Calculated properties

1. methylated amorphous SiO2 (a model of SiOCH), with 2.8 Si-CH3 and 1.4 OH per nm², carrying the product of O-H* + Mo(cht)(CO)3 → O-Mo(CO)3(cht·H)*, reaction Mo(CO)3(cht·H)* + H2 → MoH(CO)3* + cht·H2, 1.45 nm² cell: r2SCAN+rVV10 (remark: not checked against measurements; a higher saddle may lie on the way; one patch of a glass that a learned potential made; the precursor's own reaction is doubtful; the slab may have a lower form) energy barrier with respect to the adsorbed state 1.03 eV, apparent activation energy relative to the separated reactants 0.96 eV
2. clean TiN (100) facet, reaction C8H18O3P* + H2 → OctPO3H2 + H* at a full inhibitor layer of octylphosphonic acid (bound by OctPO3H2 → PC8H18O3* + ½ H2; 5.0 per nm²), 1.78 nm² supercell: r2SCAN+rVV10 (remark: this method missed its lab check on layers' densities and losses; the saddle may be that of another motion) energy barrier with respect to the adsorbed state 1.65 eV, apparent activation energy relative to the separated reactants 1.41 eV
3. aminated m-HfO2(001) with 3.8 bridging NH2/nm² and 3.8 bridging OH/nm², reaction N-H* + Ru(EtCp)2 → N-Ru(EtCp)* + EtCpH (Ru(EtCp)2 = bis(ethylcyclopentadienyl)ruthenium), 1.06 nm² supercell: HSE06-D3(BJ)//r2SCAN+rVV10 (remark: r2SCAN+rVV10 missed its lab check on barriers; crowded by its periodic images; the slab has a lower form) energy barrier with respect to the adsorbed state 2.62 eV
4. amorphous Si3N4 with 4.3 NH2 and 4.3 NH per nm², carrying the product of N-H* + WF6 → N-WF5* + HF, reaction WF5* + H2 → WHF4* + HF, 1.16 nm² cell: optB88-vdW//r2SCAN+rVV10 (remark: not checked against measurements; its edge-sharing tetrahedra may be unusually reactive; one patch of a glass that a learned potential made; the precursor's own reaction is doubtful; the slab has a lower form) energy barrier with respect to the adsorbed state 1.29 eV, apparent activation energy relative to the separated reactants 1.17 eV, reaction energy before product desorption, relative to the separated reactants 0.89 eV, reaction energy including product desorption, relative to the separated reactants, with the surface annealed 1.27 eV, energy required to desorb the gaseous product 0.66 eV
5. Si(100)-(2×1), with one H on each dimer atom, reaction Mo(NtBu)2(NMe2)2 → MoC12H30N4(H)* (in which the surface's Si-H bond parts, with what it took from the surface in brackets; Mo(NtBu)2(NMe2)2 = bis(tert-butylimido)bis(dimethylamido)molybdenum), 2.36 nm² cell: rev-vdW-DF2//r2SCAN+rVV10 (remark: r2SCAN+rVV10 missed its lab check on barriers; from a constrained structure, not a true saddle) energy barrier with respect to the adsorbed state 0.41 eV, apparent activation energy relative to the separated reactants -0.22 eV